Task: estimate the r²SCAN+rVV10 result for Y8GaP3Te4 in R-3m.
Answer: states at Fermi level with spin-orbit coupling 0.31 per eV per atom

Q: What does HSE06 hybrid DFT give for Cs3H2I3 in P-1?
A: The computed band gap is 4.9 eV.

Task: estimate the r2SCAN meta-GGA result for calcium palladium phosphide (Ca₂PdP) in P2₁/m, monoclinic.
Answer: interband ε2 (3 eV) 8.5 and interband ε2 (5 eV) 5.5

Q: What does r2SCAN meta-GGA give for strontium rhodium palladium germanide (SrRhPdGe₂) in I-4m2, tetragonal?
A: The reflectance (450 nm) is 39 %, the reflectance (550 nm) is 41 %, the reflectance (633 nm) is 50 % and the reflectance (650 nm) is 51 %.

Q: What does r²SCAN+rVV10 give for FrCu2IBr2 in P21/m?
A: The energy above hull is 0.0 meV/atom, the density is 5.80 g/cm³ and the formation energy with spin-orbit coupling is -0.860 eV/atom.

Q: What does r²SCAN+rVV10 give for TcSO6F in P21/c?
A: The electron mass (along c) is 7.8 m_e and the electron mass (normal to the bc plane) is 20 m_e.

Task: estimate the r2SCAN meta-GGA result for the La-Y-Pd compound La₃Y₂Pd₂ in C2/m, monoclinic.
Answer: elastic constant (C11) 52.8 GPa, elastic constant (C12) 33.0 GPa, elastic constant (C13) 25.9 GPa, elastic constant (C22) 83.5 GPa, elastic constant (C23) 34.6 GPa and elastic constant (C33) 60.2 GPa

Q: What does r2SCAN meta-GGA give for yttrium silver fluoride (YAg₂F₅) in Pnma, orthorhombic?
A: The energy of formation is -2.8 eV/atom.

Task: estimate the r2SCAN meta-GGA result for Ca6Ge5N2 in Pmmn.
Answer: states at the Fermi level 0.11 per eV per atom

Task: estimate the r2SCAN meta-GGA result for molybdenum manganese zinc carbide (Mo₄Mn₂Zn₃C₃) in C2/c, monoclinic.
Answer: electrons per atom (filled shells, Mo 4d) 5.3, band centre from the Fermi level (filled shells, Mo 4d) -3.45 eV, electrons per atom (filled shells, Mn 3d) 5.6, band centre from the Fermi level (filled shells, Mn 3d) -2.85 eV, electrons per atom (filled shells, Zn 3d) 10 and band centre from the Fermi level (filled shells, Zn 3d) -7.23 eV

Task: estimate the r2SCAN meta-GGA result for LuAlSi in Cmcm.
Answer: interband ε2 (3 eV) 21 and interband ε2 (5 eV) 11

Q: What does r2SCAN meta-GGA give for the Ca-La-Pt compound Ca₅LaPt₆ in Cmmm, orthorhombic?
A: The nearest neighbours (Ca–Pt) is 3.00 Å and the nearest neighbours (La–Pt) is 3.02 Å.

Q: What does r²SCAN + SOC give for TlBiTe2 in R-3m?
A: The valence spin splitting is 0.00 meV, the valence spin splitting coefficient α is 0.00 eV Å, the conduction spin splitting is 0.00 meV and the conduction spin splitting coefficient α is 0.00 eV Å.

Q: What does r2SCAN meta-GGA give for AuSnIrS3 in Cmcm?
A: The states at the Fermi level per eV per atom of its element (Au 5d) is 0.17, the states at the Fermi level per eV per atom of its element (Sn 5s) is 0.053, the states at the Fermi level per eV per atom of its element (Sn 5p) is 0.21, the states at the Fermi level per eV per atom of its element (Ir 5d) is 0.42 and the states at the Fermi level per eV per atom of its element (S 3p) is 0.26.

Q: What does r2SCAN meta-GGA give for potassium gallium hydride (KGaH₂) in Pnma, orthorhombic?
A: The energy above hull is 0.0 meV/atom, the cohesive energy is 2.40 eV/atom and the density is 2.59 g/cm³.

Task: estimate the r2SCAN meta-GGA result for the La-Rh-Cu compound La₄Rh₃Cu in Pmm2, orthorhombic.
Answer: electrons per atom (filled shells, Cu 3d) 9.7 and band centre from the Fermi level (filled shells, Cu 3d) -3.37 eV